First-principles data

AgAl2SiSr (Imm2), (010)-oriented surface, t_film = 8.8 Å / vdW-DF-C09 (remark: doubtful: it includes the strain energy of another functional's geometry) / surface energy γ: 1.19 J/m²
CuPd2 (I4/mmm), (001)-oriented surface, t_film = 11.0 Å / MEAM (force field) / surface energy γ: 1.88 J/m²
AgBiOSe (P4/nmm), (101)-oriented surface, t_film = 11.0 Å / N12 (remark: doubtful: it includes the strain energy of another functional's geometry) / surface energy γ: 0.52 J/m²
In2MnO8Te (Cmmm), (100)-oriented surface, t_film = 9.9 Å / PET-OMat-S (machine-learned potential) / surface energy γ: 1.36 J/m²